Q: What does PBEsol give for a neutral N vacancy (site 3 of 8) in GeSi5N8 (space group Pm) (28-atom cell, from the pure elements) (remark: doubtful)?
A: The defect formation enthalpy ΔH_f is 4.51 eV.

Q: What does HSE06@PBE give for the (100) surface of Ga4AlAs5 (space group Imm2) (6.0 Å film)?
A: The calculated E_g is 0.77 eV.
When Al0.2Ga0.8As (alloy, F-43m) is measured, the band gap is 1.76 eV (film, low temperature, -400 mV bias, photocurrent onset).

Q: What does LDA give for a neutral S vacancy (site 3 of 3) in Mo2S3Te (space group P3m1) (24-atom cell) (remark: doubtful)?
A: The M_tot per cell is 0.000 μ_B.

Task: estimate the PBEsol result for Nb₂CN (space group P3m1).
Answer: V/N 13.3 Å³ per atom

Task: estimate the vdW-DF-cx result for the (001) surface of Ir2Pd3 (space group Immm) (6.8 Å film).
Answer: vacuum work function 4.87 eV

Q: What does PBEsol give for the (1 1 0) facet of strontiofluorite (SrF₂) (film thickness 10.2 Å)?
A: The avg. NN distance r_NN is 2.435 Å, the separation of the film's two opposite outermost atomic planes is 8.095 Å and the minimum interatomic distance is 2.385 Å.

Task: estimate the PBE result for ZrS(1 1 0) (space group P4/nmm) (film thickness 7.7 Å).
Answer: γ_surf 0.63 J m⁻²

Task: estimate the PBEsol result for RuNi₂Al₃(1 0 0) (space group Cmmm) (film thickness 4.0 Å).
Answer: vacuum work function 4.76 eV

Task: estimate the PBE result for cubic Rb₂SnBr₆(1 1 1) (film thickness 6.4 Å).
Answer: conduction band minimum below the vacuum level 4.69 eV

Q: What does PET-OMat-S (machine-learned potential) give for Ta(0 0 1) (space group Pm3̄n) (film thickness 3.3 Å)?
A: The γ_surf is 2.64 J m⁻².
Experiment gives Ta (bcc, Im-3m) a mean surface energy of 2.8 J/m².

Task: estimate the MS2 result for a (110)-cut slab of InAs (thickness ~9 Å, Sb replacing the outermost As atoms).
Answer: conduction band minimum below the vacuum level 3.88 eV

Q: What does r2SCAN give for the In_Si defect (site 5 of 5) in Ge₇Si₅ (space group Cm) (dopant: In, 10%)?
A: The a-axis lattice constant is 14.79 Å, the b is 3.920 Å, the cell parameter along the c axis is 9.509 Å, the doped-site bond distance d_avg, averaged over the 4 nearest neighbours is 2.569 Å and the volumetric strain based on volume per atom is 2.338 %.

Q: What does r2SCAN+rVV10 give for a freestanding sheet of GaNbS₂Se₂ (space group Pm) (1L nanosheet) (remark: doubtful: it includes the strain energy of another functional's geometry)?
A: The ΔH_f is -0.69 eV/atom.

Task: estimate the PBE result for the N_O defect in Sc₂O₃ (space group R3̄c) (on 1 of 24 sublattice sites).
Answer: M_tot per cell 1 μ_B

Task: estimate the LDA result for the neutral Cuᵢ defect in Cd₂HgZn₃Te₆ (space group P3m1) (36-atom supercell, elemental reference states) (remark: doubtful: it includes the strain energy of another functional's geometry).
Answer: defect formation enthalpy ΔH_f 2.04 eV

Task: estimate the HSE06 result for ScGaN₂(112̄0) (space group P3m1) (film thickness 10.2 Å).
Answer: calculated lowest direct band-gap energy E_dir 2.903 eV